formula; case; theory; result
[Si(C2H3O2)(OH)4]⁻ anion in water; "trigonal bipyramidal, singlet, ligand bound by 1 carboxyl O; ligand, in any protonation state: acetate"; ωB97M-V/SMD//B3LYP-D4 with no outer waters; "Wiberg bond order from Si to the ligand's carboxyl O 0.39; lowest Wiberg bond order from Si to hydroxide 0.59; highest Wiberg bond order from Si to hydroxide 0.72"
[Si(C6H4NO2)(OH)4]⁻ anion in water; "octahedral, singlet, ligand bound by 1 carboxyl O and 1 ring N; ligand, in any protonation state: picolinate"; ωB97M-V/SMD//B3LYP-D4 with no outer waters; "Wiberg bond order from Si to the ligand's carboxyl O 0.39; Wiberg bond order from Si to the ligand's ring N 0.32; lowest Wiberg bond order from Si to hydroxide 0.59; highest Wiberg bond order from Si to hydroxide 0.60"